Simulation summary

potassium silver rhodium chloride (K₂AgRhCl₆) [Fm3̄m, no. 225] / DFT-PBEsol / directional harmonic mean hole mass ⟨1/mh*⟩⁻¹: 2.278 mₑ
Fr2AsOF5 [I4mm], -2.4% uniaxial strain along [110] / hybrid DFT (HSE06) / volume: 22.5 Å3/atom
intermetallic ScCrW₄ [Cm, no. 8], pressurized to 6 GPa / hybrid DFT (HSE06) / computed band-gap energy: 0.00 eV
hafnium titanium molybdenum sulfide (HfTi₃MoS₁₀) [P3m1, no. 156] / rev-vdW-DF2 / ρ: 4.296 g/cm³ / average nearest-neighbour interatomic distance: 2.445 Å / a: 3.404 Å / cell length c: 28.45 Å / average of the 3 shortest interatomic distances from the S site: 2.446 Å
molybdenum chromium nitride (Mo₂CrN) [P6₃/mmc, no. 194] / hybrid DFT (HSE06) / net magnetization: 0.70 μB/atom
intermetallic Pt₂Al₃ [P6₃/mmc, no. 194] / DFT (r2SCAN) / N(E) within ~0.2 eV of EF: 0.393 states/eV per atom
manganese cobalt aluminum silicide (Mn₂Co₄AlSi) [R3̄m, no. 166] / PET-OMat-S (machine-learned potential) / bulk modulus B0: 194 GPa
KHgPS4 [I-4] / PET-MAD-S 1.6+D3(BJ) (machine-learned potential) (remark: doubtful: it relaxed to a cell whose proportions differ from the given one's by over 8%) / volume: 29.0 Å3/atom